Calculated properties

* tetragonal Cr2V3 (I4/mmm, no. 139), Fe at the Cr position (Fe_Cr), on 1 of 10 sublattice sites: r2SCAN+rVV10 substitutional energy -0.60 eV
* rhombohedral Ta2BSe2 (R-3m, no. 166), two-dimensional crystal, 3L: HISS near-Fermi-level density of states (DOS, window half-width ≈ 0.2 eV) 0.234 states/eV per atom
* tetragonal GaScY (P4/nmm, no. 129), (100) surface plane, slab thickness = 6.4 Å: DFT-HSE06 near-Fermi-level density of states (DOS, window half-width ≈ 0.2 eV) 0.747 states/eV per atom
* cubic RhBaRbF6 (F-43m, no. 216): HSE12 computed largest spacing between adjacent energy levels near the Fermi level 5.479 eV, computed HOMO-LUMO gap 5.479 eV
* monoclinic SnPb4Se5 (C2/m, no. 12), (100) surface plane, slab thickness = 12.4 Å: HSE12 IP 4.92 eV
* monoclinic Cu2SbPS6 (Cm, no. 8): DFT-HSE06 (remark: doubtful: the cell and its end members may not have kept one structure) enthalpy of mixing ΔH_mix from the C2/m end members CuPS3 and CuSbS3 6.610 meV/atom
* rhombohedral In3Mg2 (R-3m, no. 166), (0001) surface plane, slab thickness = 12.2 Å: DFT (LDA) (remark: doubtful: it includes the strain energy of another functional's geometry) E_surf 0.70 J m⁻²
* tetragonal BiGaPt2Zr2 (I-42d, no. 122), (110) surface plane, slab thickness = 8.9 Å: HSEsol+SOC E_vac − E_CBM 3.91 eV
* monoclinic Al4NiPt4Ru3 (Cm, no. 8), neutral Al monovacancy (V_Al) (next to 4 Pt and 3 Ru), cell size N_atoms = 36: DFT-r2SCAN avg. 1NN radial relaxation around the defect (+ outward, − inward) -0.085 Å, largest displacement of a host atom 0.139 Å
* L12 Pt3V, (311) surface plane, slab thickness = 3.5 Å: DFT-PBEsol average nearest-neighbor distance 2.526 Å, height difference between the highest and lowest nuclei in the film 2.325 Å, shortest interatomic distance d_min 2.469 Å
* orthorhombic SmKF4 (Pnma, no. 62): DFT-HSE06 computed VBM–CBM gap 5.55 eV
* cubic CuNi4Ta (F-43m, no. 216), Pd at the Ni position (Pd_Ni), on 1 of 16 sublattice sites: r2SCAN+rVV10 (remark: doubtful: it includes the strain energy of another functional's geometry) substitutional energy 0.54 eV
* tetragonal Pd9RhFe2 (P4/mmm, no. 123), neutral Pd-on-Rh antisite (Pd_Rh), cell size N_atoms = 48: DFT-PBEsol near-Fermi-level density of states (DOS, window half-width ≈ 0.4 eV) 1.170 states/eV per atom, DOS spin polarization near E_F -22.85 %, net μ_spin per cell 39.46 μ_B, maximum site-projected spin moment 3.328 μ_B
* BeCd3S4 (I-42m), (100) surface, 8.4 Å film: DFT-r2SCAN E_surf 1.17 J m⁻²
* Na4UO5 (I4/m), neutral Na interstitial, 40-atom cell, from the pure elements: SevenNet-0 (machine-learned potential) formation energy E_f 0.25 eV
* orthorhombic Nb3SiN (Cmcm, no. 63), (110) surface plane, slab thickness = 12.5 Å: HISS near-Fermi-level density of states (DOS, window half-width ≈ 0.2 eV) 0.350 states/eV per atom
* orthorhombic NiRh3 (Pmmm, no. 47), (110) surface plane, slab thickness = 10.8 Å: DFT-r2SCAN E_surf 2.20 J m⁻²
* stannite ZnCu2GeSe4 (I-42m, no. 121), Si at the Se position (Si_Se), on 1 of 16 sublattice sites: DFT-PBEsol substitutional energy 1.97 eV
* tetragonal Mg4Ca4SiGe3 (I4mm, no. 107): DFT-r2SCAN (remark: doubtful) average electron effective mass 0.26 mₑ
* Sc3RuAg2 (P4/mmm): DFT-HSE06 computed VBM–CBM gap 0.00 eV
* monoclinic Ti2Hf3Se10 (C2/m, no. 12), two-dimensional crystal, 2L: HSE06+D3 IP 5.77 eV
* monoclinic Zn2CaNa2O4 (C2/m, no. 12), neutral O monovacancy (V_O) (next to 1 Zn), cell size N_atoms = 27: DFT-HSE06 computed largest spacing between adjacent energy levels near the Fermi level 2.402 eV, computed HOMO-LUMO gap 2.402 eV
* rhombohedral PrNaS2 (R-3m, no. 166), (11-20) surface plane, slab thickness = 4.1 Å: r2SCAN+rVV10 maximum site-projected spin moment 1.884 μ_B
* cubic AgAuCa2 (Fm-3m, no. 225): DFT-r2SCAN near-Fermi-level density of states (DOS, window half-width ≈ 0.4 eV) 0.601 states/eV per atom
* tetragonal SnAg4Sb (P4/mmm, no. 123), (110) surface plane, slab thickness = 7.8 Å: DFT-HSE06 (remark: doubtful: it includes the strain energy of another functional's geometry) E_surf 0.37 J m⁻²
* monoclinic Au3Rb2CsAs2 (C2/m, no. 12): DFT-PBEsol mean atomic volume 29.9 Å^3/atom
* ScZn2 (P6/mmm), neutral Sc vacancy, 36-atom cell, Sc-rich: mBEEF (remark: doubtful: it includes the strain energy of another functional's geometry) formation energy E_f 2.72 eV
* orthorhombic AlGaNP (Pmc2_1, no. 26), (110) surface plane, slab thickness = 12.1 Å: DFT-r2SCAN E_surf 0.77 J m⁻²
* InGa3Te3Se (P3m1), Bi substituting for Se, 1 in 4: PBEsol+D3 (remark: doubtful) net μ_spin per cell 0.421 μ_B, maximum site-projected spin moment 0.023 μ_B
* orthorhombic Ti2SrBa2O7 (Cmmm, no. 65): DFT-PBEsol average electron effective mass 0.60 mₑ
* In3P2As (C2), (100) surface, 12.6 Å film: DFT-HSE06 average nearest-neighbor distance 2.552 Å, height difference between the highest and lowest nuclei in the film 11.15 Å, shortest interatomic distance d_min 2.515 Å
* hexagonal InTi4C2P (P-6m2, no. 187): DFT-HSE06 near-Fermi-level density of states (DOS, window half-width ≈ 0.2 eV) 0.383 states/eV per atom